{"formula": "Ag3AuC4N4S4", "sg": "P1", "xc": "r²SCAN", "hole effective mass (harmonic mean over directions) [m0]": 1.251, "energy of mixing ΔE_mix (reference states: AgCNS and AuCNS, both in space group C2/c) [meV atom⁻¹]": 2.713}
{"formula": "SnPb5S3Se3", "sg": "Cm", "xc": "r²SCAN", "hole effective mass (harmonic mean over directions) [m0]": 0.147, "50th-percentile optical transition energy [eV]": 2.964}
{"formula": "Cs3RbPb4Br12", "sg": "Im-3m", "xc": "mTASK", "hole effective mass (harmonic mean over directions) [m0]": 0.211}
{"formula": "ordered Sn0.5Si0.5O2", "sg": "Pmmm", "xc": "r²SCAN", "hole effective mass (harmonic mean over directions) [m0]": 1.679}